Calculated properties

beta-bismuth tantalate, nickel atom occupying a tantalum lattice site (Ni_Ta) (site 1 of 2), 1 out of 4 by HSE -> a-axis length 5.448 Å, lattice constant b 7.562 Å, cell length c 7.677 Å, average distance from the dopant site to its 6 nearest neighbors 1.878 Å, change in average atomic volume -5.806 %
ZnSiSb2 (I-42d), selenium atom occupying an antimony lattice site (Se_Sb), 1 out of 32 by r2SCAN+SOC (remark: doubtful: it includes the strain energy of another functional's geometry) -> substitution energy E_sub 0.25 eV
ordered Sn0.25Ge0.75(11-20) (R3m), film thickness: 6.3 Å, termination: H by LDA -> E_surf with the bulk solid and H2 molecules as reference states 0.198 J m⁻²
VPdAu (I4mm) by LDA -> DOS within ~0.2 eV of EF 1.005 states/eV per atom, Fermi velocity averaged over the Fermi surface 3.352 10⁵ m/s
LaPt4CuGa2 (R-3m), (11-20) surface, 10.6 Å film by rev-vdW-DF2 -> electron work function 4.65 eV
Ca3MgN (Pm-3m), Bi substituting for Mg, 1 in 8 by r²SCAN -> DOS within ~0.4 eV of EF 0.623 states/eV per atom
YRh2Zn2(100) (P4/mbm), 7.2 Å thick film by HSE12 -> DOS within ~0.2 eV of EF 0.340 states/eV per atom
Ti4Pt3NiGe4 (R3m), palladium atom occupying a nickel lattice site (Pd_Ni), 1 out of 4 by HSEsol -> calculated largest energy gap near the Fermi level 1.200 eV, calculated highest occupied to lowest unoccupied eigenvalue gap 1.200 eV
zircon-type yttrium orthovanadate, scandium atom occupying an yttrium lattice site (Sc_Y), 1 out of 6 by r2SCAN+rVV10 (remark: doubtful: it includes the strain energy of another functional's geometry) -> substitution energy E_sub 1.22 eV
LiMnO2 (Fddd), Ag substituting for Li, 1 in 8 by PBEsol+DMFT -> largest long-lived d-shell local moment in the paramagnetic state 3.903 Bohr magnetons, largest instantaneous d-electron local moment 3.989 Bohr magnetons
MnFe2Ni(100) (I4/mmm), 3.5 Å thick film by HISS -> calculated Eg 0.00 eV
Ba3FeN3 (P63/m), carbon atom occupying a nitrogen lattice site (C_N), 1 out of 12 by HSE (remark: doubtful: it includes the strain energy of another functional's geometry) -> substitution energy E_sub 2.33 eV
Ag2AuIn(11-20) (P3m1), 9.0 Å thick film by r²SCAN (remark: doubtful) -> DOS within ~0.2 eV of EF 0.301 states/eV per atom
Pd3Cu3Au2 (Cmmm) by OFR2 (remark: doubtful: it includes the strain energy of another functional's geometry) -> formation energy -0.10 eV atom⁻¹
Ti4SbN2S (P-6m2) by r2SCAN+SOC -> DOS within ~0.4 eV of EF 0.467 states/eV per atom
ullmannite-type IrBiTe(001), 16.3 Å thick film by TASK -> E_vac − E_VBM 4.60 eV
RuSbAs(010) (P21/c), 16.1 Å thick film by MACE-MPA-0 (machine-learned potential) -> γ_surf 1.05 J m⁻²
Mg2Pd5Ag3Au2 (Cm) by MS-PBEl -> DOS within ~0.4 eV of EF 0.381 states/eV per atom
Cs2PaF7 (C2/c), (001) surface, 3.5 Å film by HSE -> E_vac − E_VBM 8.97 eV
AuAg15In4 (P4/mmm), gallium atom occupying an indium lattice site (Ga_In) (site 2 of 2), 1 out of 8 by LDA -> DOS within ~0.4 eV of EF 0.309 states/eV per atom
SrRuGe3 (I4mm) by MACE-MPA-0 (machine-learned potential) -> lowest Γ-point phonon frequency excluding acoustic modes (imaginary reported as negative) 92.07 cm-1
Ti2AlC(11-20) (R3m), 4.5 Å thick film by GGA-PBEsol -> γ_surf 2.65 J m⁻²
Li2CaBr4 (C2/m), (110) surface, 8.1 Å film by LAK -> E_vac − E_VBM 7.37 eV
calcium metavanadate (CaV2O6) (C2/c), (001) slab, 11.1 Å thick film by HSE -> calculated Eg (direct) 4.265 eV